| Compound | Symmetry | System | Method | Remark | Result |
|---|---|---|---|---|---|
| atomic O adsorbed on InP(100)-(2×2), ending in P dimers with one H each | - | coverage of 0.72 nm⁻² | ωB97M-V//r²SCAN+rVV10 | not checked against measurements; a bond of the surface opens | adsorption energy (negative if bound) -5.33 eV; adsorption energy (against half a free O2 molecule) -2.66 eV |
| initially bare ZrO2(-111) (monoclinic phase) + 3.0 HBr/nm² adsorbed | - | removal of one surface atom as H2O(g), A = 1.33 nm² per surface cell | r²SCAN+rVV10 | not checked against measurements; a rebuilt layer, which a real surface needn't reach; an upper bound | removal energy (at the easiest site found, with any ligands taken from the surface) 1.35 eV |
| gaseous CdF2⁻ | - | doublet, anion of: cadmium difluoride | ωB97X-D3(BJ) | - | harmonic wavenumber (mode 1 of 3 in ascending order) 106 cm-1; harmonic wavenumber (mode 2 of 3 in ascending order) 395 cm-1; harmonic wavenumber (mode 3 of 3 in ascending order) 398 cm-1 |
| Σ59 (7-13)[11-2] symmetric tilt grain boundary in diamond-cubic C | - | - | DFT (r2SCAN) | not checked against measurements; the cut leaves faces that lie above the crystal's plain ones | work of separation 6.98 J/m² |
| (101) surface of α-cristobalite SiO2 with a single-silanol density of 4.9 nm⁻² | - | ordered monolayer of the silanetriol C7H10O3Si (O-H* + R-Si(OH)3 → O-Si(OH)2R* + H2O, R = benzyl) | BEEF-vdW on rev-vdW-DF2 geometries | not checked against measurements; the silanes aren't cross-linked; a small difference, which magnifies errors | reaction energy per added molecule (on going from 2.45 to 4.90 per nm², negative if favourable) 0.0 eV |
| the reaction Ta(CH3)2(NH2)Cl2* → Ta(CH3)(NH2)Cl2* + CH3* on N-terminated ε-TaN(10-11) | - | - | RPBE//rev-vdW-DF2 | - | activation barrier from the adsorbed reactant 0.42 eV |
| ordered In0.125Al0.875N | Cm, monoclinic | C_i, ordered phase of the alloy | hybrid DFT (HSE06) | a lower state may be missing; the host's gap may be too narrow; this method missed its lab check | transition level above valence band (+4/+2) 0.57 eV; transition level below conduction band (+4/+2) 3.98 eV; transition level above valence band (+2/+1) 1.99 eV; transition level below conduction band (+2/+1) 2.56 eV; transition level above valence band (+1/0) 2.75 eV; transition level below conduction band (+1/0) 1.80 eV |
| B-Ta2O5 | - | Sn_Ta, chemical potentials referenced to the elemental phases | r²SCAN with HSE06 band edges | not checked against measurements | formation energy with Fermi level in mid gap 5.41 eV; most stable charge with Fermi level in mid gap -1 e |